{"compound": "Hf2TiS6", "space_group": "C2/m", "method": "r2SCAN+rVV10", "first-order pressure coefficient of the electronic gap [meV/GPa]": -133, "calculated volume deformation potential of the band gap aV [eV]": 4.05, "calculated change in the smallest direct energy gap per unit volumetric strain [eV]": 4.07, "bulk modulus (K) [GPa]": 30.5}
{"compound": "ordered Sr0.75Ca0.25S", "space_group": "#123", "method": "r2SCAN+rVV10", "first-order pressure coefficient of the electronic gap [meV/GPa]": -38.5, "calculated volume deformation potential of the band gap aV [eV]": 2.16, "calculated change in the smallest direct energy gap per unit volumetric strain [eV]": 2.16, "bulk modulus (K) [GPa]": 56.1}
{"compound": "MgCu2P4 (magnesium copper phosphide)", "space_group": "#70", "method": "r²SCAN", "first-order pressure coefficient of the electronic gap [meV/GPa]": 11.4, "calculated volume deformation potential of the band gap aV [eV]": -1.04, "calculated change in the smallest direct energy gap per unit volumetric strain [eV]": -0.99, "bulk modulus (K) [GPa]": 90.9}
{"compound": "ZnBaOSe", "space_group": "#156", "method": "r²SCAN", "first-order pressure coefficient of the electronic gap [meV/GPa]": 56.9, "calculated volume deformation potential of the band gap aV [eV]": -3.18, "calculated change in the smallest direct energy gap per unit volumetric strain [eV]": -3.18, "bulk modulus (K) [GPa]": 55.9}
{"compound": "NH4Al(CO3)(OH)2", "space_group": "Pnma", "method": "r2SCAN+rVV10", "first-order pressure coefficient of the electronic gap [meV/GPa]": 163, "calculated volume deformation potential of the band gap aV [eV]": -7.14, "calculated change in the smallest direct energy gap per unit volumetric strain [eV]": -7.14, "bulk modulus (K) [GPa]": 43.7}
{"compound": "Zn2BaSi2O7", "space_group": "#63", "method": "r²SCAN", "first-order pressure coefficient of the electronic gap [meV/GPa]": 24.4, "calculated volume deformation potential of the band gap aV [eV]": -2.19, "calculated change in the smallest direct energy gap per unit volumetric strain [eV]": -2.85, "bulk modulus (K) [GPa]": 89.8}
{"compound": "SrAg2CoF8 (strontium silver cobalt fluoride)", "space_group": "#1", "method": "r2SCAN+U", "first-order pressure coefficient of the electronic gap [meV/GPa]": -12.5, "calculated volume deformation potential of the band gap aV [eV]": 0.75, "calculated change in the smallest direct energy gap per unit volumetric strain [eV]": 0.78, "d(log moment)/d(log volume)": 0.06, "bulk modulus (K) [GPa]": 60.0}
{"compound": "MnSb4S7", "space_group": "#12", "method": "r2SCAN+rVV10", "first-order pressure coefficient of the electronic gap [meV/GPa]": -24.0, "calculated volume deformation potential of the band gap aV [eV]": 0.71, "calculated change in the smallest direct energy gap per unit volumetric strain [eV]": 1.71, "d(log moment)/d(log volume)": 0.03, "bulk modulus (K) [GPa]": 29.6}